Calculated properties

cubic molybdenum monocarbide was studied in PET-MAD-S 1.6 (machine-learned potential), where its atomic volume equals 10.4 Å^3/atom.
A gallium atom occupying an aluminum lattice site in cubic AlBa2O6W (space group Fm-3m, #225) (1 out of 4) was studied in DFT-LDA, where its N(E) within ~0.4 eV of EF equals 0.456 states/eV per atom.
monoclinic ordered PtS1.25Te0.75 (space group Pm, #6) was studied in r2SCAN+D3(BJ)-ATM+SOC (remark: doubtful: it includes the strain energy of another functional's geometry), where its heat of formation equals -0.44 eV atom⁻¹.
Within r2SCAN+D3(BJ), a 2D sheet of rhombohedral S6SnTiZr (space group R3, #146) (layer number N = 1) (remark: doubtful) is found to have a cleavage energy Ecl of 0.33 J m-2.
A hafnium atom occupying a tantalum lattice site in tetragonal GeTaY (space group I4/mmm, #139) (1 out of 10) was studied in HISS, where its N(E) within ~0.4 eV of EF equals 0.639 states/eV per atom.
Within DFT (PBEsol), orthorhombic Ag2Al9FeTi4 (space group Cmmm, #65) (intermediate defect pair) (remark: doubtful) is found to have a pair interaction energy (negative = attractive) of 0.132 eV.
SrAuIn (space group Pnma) was studied in r2SCAN meta-GGA, where its heat of formation equals -0.75 eV atom⁻¹.
cubic Fe2Ir2O7 (space group Fd-3m, #227) was studied in PET-OMat-S (machine-learned potential) (remark: not the ground state), where its G_Hill equals 85.16 GPa, its VRH-averaged elastic modulus E equals 222.5 GPa, its C11 equals 354.8 GPa, its C12 equals 109.8 GPa, its C44 equals 66.53 GPa and its maximum zone-centre vibrational frequency of the computational cell equals 737.8 cm^-1.